Computed values

crystal & symmetry & case & functional & remark & result \\
\hline
CH2OH adsorbed on Al-terminated D023-ZrAl3(110) & - & - & rev-vdW-DF2 & - & shortest C-Al distance (adsorbate C, surface Al) 2.05 Å; shortest O-Al distance (adsorbate O, surface Al) 1.93 Å; r(C–H) within the adsorbate 1.10 Å; r(C–O) within the adsorbate 1.50 Å; r(O–H) within the adsorbate 0.98 Å \\
amorphous form of InGaZnO$_4$ & - & O atom (bonded to 3 In and 1 Zn; 2.53 Å from the defect) at an O vacancy with one H 3.4 Å away (charge -1; as H on metal; the missing O was bonded to 3 In and 1 Ga; the metals nearest to the vacant site are Ga at 1.5 Å, Zn at 1.9 Å, Ga at 2.2 Å, Zn at 3.2 Å and Ga at 3.3 Å) & LAK on r2SCAN geometries & such values missed their lab check; a learned potential made the glass; metals trap two of the electrons, and in HSE06 such forms are almost never as stable as charge +1 & nuclear quadrupole coupling constant C_Q of ¹⁷O 2.92 MHz \\
the reaction SiH3Cl* → SiH3* + Cl* on Ru/Si-terminated CsCl-type RuSi(110) precovered with 6.2 CO per nm² & - & 0.97 nm² cell & optB88-vdW//rev-vdW-DF2 & the same calculation in rev-vdW-DF2 missed its lab check on clean surfaces' barriers & transition-state level on the energy profile, with the gas-phase reactant as zero -0.11 eV; transition-state energy relative to that on the clean surface, both referenced to the gas phase 0.56 eV \\
the reaction Si2Cl6* → SiCl2SiCl3* + Cl* on Ni/Si-terminated NiSi(111) precovered with 2.6 PF3 per nm² & - & 1.16 nm² cell & RPBE//rev-vdW-DF2 & the saddle is mainly another motion than the bond's breaking & transition-state level on the energy profile, with the gas-phase reactant as zero 1.76 eV; transition-state energy relative to that on the clean surface, both referenced to the gas phase 0.49 eV \\
gaseous Ca(O2CH)2 & - & name: bis(formato)calcium & binary-encounter-Bethe (BEB) theory on G0W0 levels//ωB97X-D3(BJ) & not checked against measurements & ionization rate constant K$_{iz}$ for Maxwellian electrons at T$_e$ = 2 eV 1.7e-16 m³/s; ionization rate constant K$_{iz}$ for Maxwellian electrons at T$_e$ = 3 eV 1.7e-15 m³/s; ionization rate constant K$_{iz}$ for Maxwellian electrons at T$_e$ = 5 eV 1.3e-14 m³/s; ionization rate constant K$_{iz}$ for Maxwellian electrons at T$_e$ = 10 eV 7.5e-14 m³/s \\
O vacancy near the interface of HfO$_2$ on SiO$_2$ on Si(001) & - & within amorphous SiO$_2$, 0.4 Å from interface 3 (second SiO$_2$/HfO$_2$ boundary), site bound to 2 Hf + 1 Si & r2SCAN & one site in one model; a metastable level in HSE06; not converged with the cell's size; the same calculation in HSE06 missed its lab check & trap energy E$_T$ − E$_V$ for the +2/+1 transition, referenced to the Si valence band 0.67 eV \\
V_O+NH defect near the interface of monoclinic-phase HfO$_2$(001) on amorphous SiO$_2$ & - & within non-crystalline SiO$_2$, 6.2 Å from interface no. 1 & r2SCAN & one site in one model; not checked against measurements & passivation reaction energy (negative if exothermic) exchanging atoms with N2 molecules and H2 molecules (Fermi level at mid-gap of monoclinic HfO2) -2.43 eV; passivation reaction energy (negative if exothermic) from NH3, releasing H2 (Fermi level at mid-gap of monoclinic HfO2) -1.44 eV \\
aqueous-phase scission of the silicon–oxygen bond in Si(OH)$_2$F-OSi(OH)$_3$ (a molecular model for SiO$_2$) by the F⁻ ion & - & 6 extra explicit H2O, [etchant] = 1 M, associative pathway & ωB97M-V/SMD//B3LYP-D4 & this method missed its lab check & electronic energy ΔE of the prereaction complex referenced to the free reactants -91.3 kJ mol⁻¹; TS1 electronic energy relative to the free reactants (Si-F bond forms) -70.8 kJ mol⁻¹; electronic energy of the intermediate (IM, adduct) relative to the separated-reactant asymptote -102.5 kJ mol⁻¹; relative electronic energy of TS2 (Si-O scission, separated reactants as zero) -38.3 kJ mol⁻¹; E$_{el}$(product complex) − E$_{el}$(separated reactants) -94.3 kJ mol⁻¹ \\
rutile MgF2 & P42/mnm & Bi on Mg's site & HSE06 & spin-orbit coupling matters here, and is left out; the host's gap may be too narrow & triple acceptor level (-3/-2) above E$_v$ 9.07 eV; triple acceptor level (-3/-2) below E$_c$ 0.39 eV \\
HfZrO4 & Pc & C on O's site next to La on Hf's site, polar orthorhombic phase, Hf and Zr in alternate (001) planes, charge 0, spin 1/2, on the O site with 2 Hf and 2 Zr at a mean 2.19 Å, about C1 symmetry, nucleus: C with 1 O at 1.40 Å, 2 Zr at 2.15 to 2.59 Å, 1 Hf at 2.17 Å and 1 La at 2.58 Å, part of the defect and with the most spin & r2SCAN on HSE06 geometries & this charge is never the stable one; in a test radical the isotropic part was over 25% off the all-electron value & isotropic HFCC for ¹³C 89.2 MHz; b(¹³C) (where A∥ = a + 2b) 57.2 MHz \\
alpha-quartz SiO2 & P3221 & Tc on Si's site, charge +1, spin 1, about C2 symmetry, nucleus: O with 2 Si at 1.60 to 1.62 Å, 4.1 Å from the atom with the most spin, mean of 2 alike & r2SCAN on HSE06 geometries & in a test radical the isotropic part was over 25% off the all-electron value & isotropic hyperfine parameter a for ¹⁷O -1.04 MHz; anisotropic part b of the ¹⁷O hyperfine interaction (A∥ = a$_{iso}$ + 2b) -0.35 MHz \\
amorphous mixed oxide of indium, gallium and zinc in the atomic proportions 3:1:2 & - & H on metal at interstitial H (charge -1) & HSE06 on r2SCAN geometries & such values missed their lab check, which had only other elements; a learned potential made the glass; some sites aren't minima in HSE06; some sites include a lasting rearrangement of the glass; most sites probably have a lower form & unsigned quadrupolar coupling C_Q of the ²H nucleus, average of 28 sites 0.058 MHz; lowest absolute value of C_Q(²H) across 28 sites 0.028 MHz; maximum magnitude of the ²H quadrupolar coupling constant C_Q over 28 sites 0.079 MHz; site-to-site variation in the absolute ²H quadrupole coupling constant C_Q (1σ, 28 sites) 0.014 MHz; average absolute quadrupolar coupling constant C_Q of H-2, 3 sites bonded to 2 In 0.056 MHz \\
reaction HI* → H* + I* on Ru(0001) precovered with 3.1 Me-amd per nm² & - & 1.59 nm² cell, Me-amd: N,N'-dimethylacetamidinate & optB88-vdW//rev-vdW-DF2 & the same calculation in rev-vdW-DF2 missed its lab check on clean surfaces' barriers; the clean surface's value is doubtful; the saddle is mainly another motion than the bond's breaking; it binds differently on the clean surface; the clean surface's cell may differ in width & transition-state energy relative to that on the clean surface, both referenced to the gas phase 0.81 eV \\
gaseous ScI2(OH) & - & name: hydroxodiiodoscandium & binary-encounter-Bethe (BEB) theory on G0W0 levels//ωB97X-D3(BJ) & not checked against measurements & total cross section for ionization by electron impact at 10 eV 0.100 Å²; total cross section for ionization by electron impact at 12 eV 2.11 Å²; total cross section for ionization by electron impact at 15 eV 5.42 Å²; total cross section for ionization by electron impact at 20 eV 9.53 Å²; total cross section for ionization by electron impact at 30 eV 14.2 Å²; total cross section for ionization by electron impact at 50 eV 16.8 Å² \\
reaction of [Zr(OH)$_4$(H$_2$O)$_2$] with C$_8$H$_6$O$_4$ in water to give [Zr(C$_8$H$_4$O$_4$)(OH)$_2$(H$_2$O)$_3$] and H$_2$O & - & ligand, in any protonation state: phthalate & PBE0-D3(BJ)/SMD//B3LYP-D4 with no outer waters & not checked against measurements, and ωB97M-V/SMD's mean absolute error on binding constants is 9.3 log units & log10(K$_{eq}$) at T = 25 °C 7.5 \\
Ge(100) 2×1 with both atoms of every dimer bearing one Cl, and F in place of 1.6 Cl per nm² & - & removal of one surface atom as GeF2(g), 1.28 nm² slab cell & HSE06//r2SCAN+rVV10 & not checked against measurements; an upper bound & ΔE$_{rem}$ (minimum over sites found, any ligands supplied by the surface) 2.54 eV \\
hydroxylated monoclinic ZrO2(-111), with 4.5 bridging OH per nm² & - & Cl atom (in CH3AlCl; bonded to Al, and to Zr of the surface) of the adsorbed product of the step O-H* + AlMe2Cl → O-AlMeCl* + CH4, coverage 0.75 per nm² & r2SCAN+rVV10 & the product may have lower forms & r(Cl-Al) 2.23 Å; adsorbate–substrate bond distance d(Cl–Zr) 2.79 Å; height above the topmost non-hydrogen atom of the adsorbate-free surface 1.4 Å \\
an N vacancy near the interface of pseudomorphic Al0.25Ga0.75N on GaN(0001) & - & 6.0 Å into the Al0.25Ga0.75N from interface 1, the Ga face, (0001), of GaN against Al0.25Ga0.75N, total charge +1, reaction: the N vacancy + H2 → 2 H on its cations & HSE06 + transition-state theory with a kT/h prefactor & one path at one site in one model; the H2 is bound to the site; not checked against measurements & common logarithm of the zero-point-corrected back-reaction rate in s⁻¹ at 125 °C -9.7; common logarithm of the zero-point-corrected back-reaction rate in s⁻¹ at 400 °C -0.2 \\
4H-SiC & - & O$_{C}$–Al$_{Si}$ complex, 4H polytype, charge 0, spin 1/2, on the hexagonal site of C and the quasi-cubic site of Si, about C1 symmetry, nucleus: Si with 4 C at 1.87 to 1.89 Å, 2.9 Å from the atom with the most spin, the 2nd highest in isotropic coupling's size of 3 such & HSE06 & the isotropic part lacks core polarization & isotropic hyperfine constant a(²⁹Si) -30.1 MHz; anisotropic part b of the silicon-29 hyperfine interaction (where A∥ = a + 2b) -1.88 MHz \\
amorphous mixed oxide of indium, gallium and zinc in the atomic proportions 1:4:1 & - & O atom (bonded to 3 Ga; 2.83 Å from the defect) at interstitial H (charge -1; as H on metal; nearest metals Ga at 1.6 Å, Ga at 2.1 Å, In at 3.1 Å, Ga at 3.3 Å and Ga at 3.4 Å) & r2SCAN & not checked against measurements; a learned potential made the glass; usually not the lowest form at this charge; includes a lasting rearrangement of the glass; without the cell's charged background, about 0.2 eV higher per unit of positive charge; with the core hole its sign may differ & initial-state O 1s binding energy relative to the average for oxygen in the defect-free film -0.13 eV; defect-induced initial-state shift in the O 1s binding energy of the same atom -0.04 eV \\
zinc-blende SiGe & - & Va$_{Ge}$–P$_{Si}$ complex, ordered-alloy cell, N↑ − N↓ equivalent to 0 μB with defect charge -1 and 1 μB with defect charge -2 & DD-r2SCAN & the same atoms are lower as another defect; such values missed their lab check & photoluminescence linewidth at 0 K for recombination of a valence-band hole with the defect in charge state -2 0.11 eV \\
clean GaSb(110) & - & etch step (*Sb)2GaF → the surface without it + GaF(g) (GaF leaving; once the site has reacted with 1 HF), 1.58 nm² slab cell & rev-vdW-DF2//r2SCAN+rVV10 & not checked against measurements; a lower path may exist; it's only for a move to another site; the saddle may be that of another motion & E$_a$ 1.39 eV; backward barrier from the adsorbed product state 1.18 eV; E$_a$,overall (largest rise from any state to a later one, incl. desorption) 1.39 eV \\
tetragonal InAlP$_2$ & P-4m2, tetragonal & Ta$_{i}$ defect & HSE06 & a lower state may be missing; a charge may not be stable; a further charge may be stable; this method missed its lab check & max. stable charge state q 4 e; lowest stable charge state -1 e \\
wurtzite GaN & P63mc & Li on Ga's site next to Sn on Ga's site, charge 0, spin 1/2, about C1 symmetry, nucleus: Sn with 4 N at 2.00 to 2.08 Å, part of the defect, 4.67 Å from the atom with the most spin & r2SCAN on HSE06 geometries & the isotropic part lacks core polarization & Fermi contact term of the ¹¹⁹Sn hyperfine interaction 15.5 MHz; anisotropic part (A∥ − a)/2 of the ¹¹⁹Sn hyperfine interaction -0.85 MHz \\
β-Si$_3$N$_4$(0001) (6.0 NH$_2$/nm², 6.0 NH/nm²) after adding 5.3 HCl/nm² & - & one impact of a neutral 25 eV Ar atom, normal impact, aimed 0.1 Å from the top Si atom, perpendicular distances of the path 1.22 Å to H 4.1 Å above the top and 0.33 Å to H 3.1 Å above the top, slab temperature 0 K, depth zero at the host's highest atom, positive into the slab, negative above & r2SCAN molecular dynamics & the total energy wasn't well conserved; one trajectory, not a mean & substrate kinetic energy E$_k$ at 35.6 fs 12.82 eV; substrate kinetic energy E$_k$ at 45.7 fs 13.30 eV; substrate kinetic energy E$_k$ at 82.1 fs 10.85 eV; substrate kinetic energy E$_k$ at 158.3 fs 8.58 eV; substrate kinetic energy E$_k$ at 228.5 fs 8.47 eV; substrate kinetic energy E$_k$ at 271.9 fs 7.04 eV \\
alpha-Al$_2$O$_3$ & R-3c, rhombohedral & Si$_{Al}$–Cl$_{O}$ complex, charge +1, spin 1/2, about C1 symmetry, nucleus: O with 3 Al at 1.81 to 1.92 Å, 2.46 Å from the atom with the most spin & PBEsol on HSE06 geometries & this charge is never the stable one & isotropic hyperfine parameter a for ¹⁷O -42.9 MHz; anisotropic part b of the ¹⁷O hyperfine interaction (A∥ = a$_{iso}$ + 2b) -7.97 MHz; electric quadrupole interaction constant eQV_zz/h of O-17 2.58 MHz; site spin magnetisation (Voronoi-cell integration) 0.064 electrons \\
aqueous H$_3$PO$_4$ attack breaking the Si-O bond at Si(CH$_3$)$_2$-O in the low-κ organosilicate ring model Si(CH$_3$)$_2$O(SiH$_2$O) & - & 3 extra explicit H2O, [etchant] = 1 M, associative pathway & LC-ωPBE-D3(BJ)/SMD//B3LYP-D4 & this method missed its lab check; in ωB97M-V/SMD it lies below a neighboring minimum, so is no barrier from that side & TS2 free energy vs. free reactants (2 H transfers, 25 °C) 36.1 kJ mol⁻¹ \\
hexagonal La$_2$O$_3$ & P-3m1, trigonal & Mn$_{i}$ defect & r2SCAN & - & distance between Mn and its nearest neighbor O in the +5 charge state 1.93 Å; distance between Mn and its nearest neighbor O in the +4 charge state 1.79 Å; distance between Mn and its nearest neighbor O in the +3 charge state 1.93 Å; distance between Mn and its nearest neighbor O in the +2 charge state 2.00 Å; distance between Mn and its nearest neighbor O in the +1 charge state 1.95 Å; distance between Mn and its nearest neighbor O in the -1 charge state 1.82 Å \\
anatase (TiO$_2$) & - & Ti-site vanadium, charge -1, spin 1, about C2v symmetry, nucleus: Ti with 6 O at 1.93 to 2.01 Å, 3.0 Å from the atom with the most spin, mean of 2 alike & HSE06 & hardly checked against measurements for such a metal & ⁴⁷Ti hyperfine matrix eigenvalue with the smallest absolute value -1.74 MHz; intermediate-magnitude principal value of the ⁴⁷Ti hyperfine tensor -2.04 MHz; largest-magnitude principal value of the ⁴⁷Ti hyperfine tensor -2.35 MHz; core contribution to A$_{iso}$(⁴⁷Ti) 0.19 MHz \\
ethanol/Nb(110) adsorption system with a clean substrate surface & - & intact molecule, surface coverage 0.81 nm^-2 & vdW-DF2 & the same calculation in r2SCAN+rVV10 missed its lab check; at best metastable, as a reacted form is lower in r2SCAN+rVV10 & E$_{ad}$ (negative values indicate attraction to the surface) -0.77 eV \\
atomic H adsorbed on Co/Si-terminated CoSi(100) precovered with 1.3 iPr-amd per nm² & - & 1.56 nm² cell, iPr-amd: N,N'-diisopropylacetamidinate & rev-vdW-DF2 & this method missed its lab check on clean surfaces & ΔE$_{form}$, H$_2$(g) reference -0.25 eV \\
intragranular diffusion of Mn in bulk Cu & - & - & RPBE+D4 & the same calculation in r2SCAN missed its lab check & Mn_Cu–V_Cu pair migration barrier 0.77 eV \\